First-principles data

optB86b-vdW predicts that a 5-layer stack of MoS2 in AbA CaC AbA BcB CaC stacking (stacking sequence read from the bottom up, capital letters denote anions) (remark: not checked against measurements) has a lattice constant (fixed at the lone layer's) of 3.161 Å, an interlayer binding energy (per interface) of 25.23 meV/Å², an electrostatic potential step (vacuum above minus below) of -119.3 mV and an out-of-plane 2D polarization (positive upward) of -1.056 pC/m.
DFT-r2SCAN gives C migration by the interstitial mechanism in TiAl3 (I4/mmm) (remark: not checked against measurements) a migration barrier for diffusion within the (001) plane (without zero-point energy) of 2.20 eV and a migration barrier for diffusion within the (001) plane (with zero-point energy) of 2.16 eV.
DD-PBE0 on HSE06 geometries gives a F dopant on an O site in HfZrO₄ (#7) (polar orthorhombic phase, Hf and Zr in alternate (001) planes, charge 0, spin 1/2, on the O site with 1 Hf and 2 Zr at a mean 2.11 Å, about C1 symmetry, nucleus: O with 2 Hf at 2.13 to 2.18 Å and 2 Zr at 2.14 to 2.18 Å, 2.18 Å from the atom with the most spin) an isotropic ¹⁷O hyperfine coupling a of -1.60 MHz, an axial ¹⁷O hyperfine coupling b (A∥ = a + 2b) of -6.48 MHz, a quadrupole coupling eQVzz/h of ¹⁷O of -0.77 MHz and a net spin on the atom (in its Voronoi cell) of 0.079 electrons.
ωB97M-V//r2SCAN+rVV10 gives GaEt3 adsorbed on hydroxylated bixbyite In2O3(111), with 3.4 bridging OH per nm² (molecular adsorption, coverage 0.56 nm⁻²) (remark: not checked against measurements; at best metastable, as a reacted form is lower in r2SCAN+rVV10) an adsorption energy (negative if bound) of -1.68 eV.
LDA on r2SCAN+rVV10 geometries predicts that the IrO₂/o-Hf₀.₅Zr₀.₅O₂/IrO₂ stack in short circuit ((001)-oriented Pca2_1 film, O-terminated (100) electrodes) (8 cation planes thick, ordered alloy, rutile IrO2 strained to fit the film, abrupt single-domain model, polarization counted from cubic fluorite) (remark: the same calculation in r2SCAN+rVV10 missed its lab check; includes any change in the interface's bonding) has a change in the electron barrier on polarization switching (pointing away from the electrode minus toward it) of 1.62 eV.
DFT-HSE06 predicts that interstitial H (Hᵢ) diffusion in θ-Al₂O₃ (#12) (path: the lowest for long-range travel along one line, charge -1) (remark: not checked against measurements) has a migration barrier of 1.29 eV, a migration volume (positive if pressure raises the barrier) of 0.4 Å³, a slope of the migration barrier with tensile biaxial strain in the (001) plane of -24 meV/% and a slope of the migration barrier with tensile strain under uniaxial stress along [100] of 99 meV/%.
DFT-PBEsol gives AlN in the NaCl (B1) structure containing 4.17% lithium and 4.17% vanadium on the metal sites (zero stress, one Al₄₄Li₂V₂N₄₈ special quasirandom structure (SQS)) (remark: not checked against measurements) a lattice constant a of 4.054 Å.
DFT-r2SCAN predicts that Ni3Sn-type LaAl₃ (#194) (relaxed using the r2SCAN functional) has a mean Fermi velocity of 6.03 ×10⁵ m/s.
LAK ΔSCF on r2SCAN geometries gives an In atom (with a share of the trapped electrons; neighbours O at 2.07, 2.15, 2.19 and 2.30 Å; nearest metal In at 2.96 Å; 1.95 Å from the defect) at an O vacancy (charge 0; the missing O was bonded to 3 In; nearest metals In at 1.9 Å, In at 2.0 Å, In at 3.0 Å, Zn at 3.3 Å and In at 3.6 Å) in InGaZnO₄ (amorphous, low density, 4.75 g/cm³) (remark: not checked against measurements; a learned potential made the glass) a core-level In 3d binding-energy shift (relative to its element's mean in the defect-free film) of -0.67 eV.
rev-vdW-DF2 gives the band of the rock of SiH2 bonded to Cl and Sn (one mode per cell) at the reacting site after the step SiH2Cl2(g) → SiH2Cl* + Cl* (at the two atoms of one dimer (bare Si and bare Sn)) on otherwise H-passivated Si(001)-(2×1) surface (2.4 nm² surface cell) (remark: not checked against measurements; the product may have lower forms) an infrared intensity (per cell, field normal to the surface) of 0.1 km/mol.
DFT-HSE06 gives P on Si's site next to a vacancy of Si in alpha-quartz SiO2 (P3221) (charge 0, spin 1/2, about C1 symmetry, nucleus: O with 1 O at 1.33 Å and 1 Si at 1.69 Å, part of the defect, 1.33 Å from the atom with the most spin) a principal ¹⁷O hyperfine value (smallest in size) of 21.5 MHz, a principal ¹⁷O hyperfine value (middle in size) of 25.6 MHz, a principal ¹⁷O hyperfine value (largest in size) of -123 MHz and a core-polarization part of the isotropic ¹⁷O hyperfine coupling of 37.7 MHz.
B2GP-PLYP-D3(BJ)//ωB97X-D3(BJ) predicts that the gas-phase dissociative electron attachment e⁻ + SiCpF → SiF + Cp⁻ (remark: not checked against measurements) has a thermochemical threshold energy at 0 K of 1.47 eV.
r2SCAN+rVV10 predicts that a short-circuited Pt(111)/wurtzite Al₀.₆₇Sc₀.₃₃N(0001)/Pt(111) capacitor (8 cation planes thick, ordered alloy with zigzag chains of the rarer cation, fcc Pt strained to fit the film, abrupt single-domain model, with Mg in place of all the outermost cations at its top interface, polarized away from the top interface) (remark: the same calculation in HSE06 missed its lab check) has an electron barrier (interface that the polarization points away from) of 2.17 eV, an electron barrier (interface that the polarization points toward) of 2.11 eV, a hole barrier (interface that the polarization points away from) of 1.10 eV and a hole barrier (interface that the polarization points toward) of 1.15 eV.
DFT-r2SCAN predicts that an interstitial S atom in TiAl (#123) (S at its preferred site, with 4 Ti and 2 Al in its coordination shell) (remark: run without spin, though r2SCAN would give the crystal moments) has a vibrational energy ħω of S in the fixed host (lowest of three modes) of 40 meV, a vibrational energy ħω of S in the fixed host (middle of three modes) of 57 meV and a vibrational energy ħω of S in the fixed host (highest of three modes) of 57 meV.
a mean-field microkinetic model on optB88-vdW//rev-vdW-DF2 (worse than guessing on published processes) gives thermal ALD of RhSi on silicon-terminated RhSi(011) (MnP structure type, b < a < c) with [RhCl(CO)₂]2 as the precursor followed by Si₂H₆ as the co-reactant (doses: 10 Pa for 2 s then 100 Pa for 10 s, with 5 s purges) (remark: this model missed its lab check; growth from the precursor alone may be false; the model has no sink for the precursor's carbon, so any that stays limits growth; some by-products' volatility is assumed; saturation is unsure, as dense layers rebuild the surface; self-limited growth; the amount may depend on the film's assumed reach) a net Rh growth per cycle (300 °C) of 25 atoms/nm² and a net Si growth per cycle (300 °C) of 34 atoms/nm².
r2SCAN+rVV10 predicts that RuCp2 adsorbed on bare Al(111) (coverage 0.91 per nm², intact) has a work function change on adsorption of -0.41 eV.
RPBE//rev-vdW-DF2 predicts that Ni(111) with adsorbed CH₃N(C)CH₂CCH₂ (remark: the same calculation in rev-vdW-DF2 missed its lab check) has a formation energy (against CH4(g), NH3(g) and H2(g)) of 7.28 eV.
DFT-r2SCAN predicts that vacancy-mediated migration of W in HfN (#225) (substituting for Hf, as a complex with a vacant Hf site) (remark: this method missed its lab check) has an activation energy of diffusion at a fixed vacancy concentration of 4.07 eV.
transition-state theory on r2SCAN-D4//PBE0-D3(BJ) with Lindemann falloff gives the gas-phase reaction SiCl3OCH3 → SiHCl3 + HCHO (remark: the same calculation in ωB97M-V missed its lab check on main-group rates) a log10 of the rate constant in s⁻¹ (300 °C, in 100 Pa of N2) of -16.9.
optB88-vdW predicts that BMe3 adsorbed on bare C54-TiSi2(001) (coverage 0.64 per nm², intact) (remark: not checked against measurements; the thin slab distorts; the surface is metastable, as it has a lower form; a bond of the surface opens) has an adsorption energy (negative if bound) of -1.13 eV.
ωB97M-V//ωB97X-D3(BJ) gives gaseous ReCl5 (remark: the singlet is spin-contaminated, so the true gap may be twice this; strong spin-orbit coupling is left out) an energy of the singlet relative to the triplet of 32.3 kJ/mol.
a collision-limit estimate on ωB97M(2)//PBE0-D3(BJ) gives the gas-phase reaction SnH2F2 → SnHF2 + H (remark: not checked against measurements) a log10 of an upper bound on the high-pressure rate constant in s⁻¹ (200 °C) of -16.9, a log10 of an upper bound on the high-pressure rate constant in s⁻¹ (300 °C) of -11.0 and a log10 of an upper bound on the high-pressure rate constant in s⁻¹ (400 °C) of -6.8.
one-shot HSE06 on r2SCAN+rVV10 orbitals and geometries predicts that a free-standing (110) film of 16 cation layers cut from monoclinic (P21/c) ZrO2 (bare) (remark: this method missed its lab check; the k-mesh can miss a band edge) has an ionisation energy (from the bulk band edge, mean of both faces) of 6.85 eV.
ωB97X-D3(BJ) predicts that gaseous GeCl3(acac)⁻ (doublet, anion of: (acetylacetonato)trichlorogermane) has a shortest Ge-Cl distance (center to ligand) of 2.198 Å, a longest Ge-Cl distance (center to ligand) of 2.266 Å, a shortest Ge-O distance (center to ligand) of 1.808 Å, a longest Ge-O distance (center to ligand) of 1.859 Å, a smallest Cl-Ge-Cl angle of 90 degrees and a largest Cl-Ge-Cl angle of 120 degrees.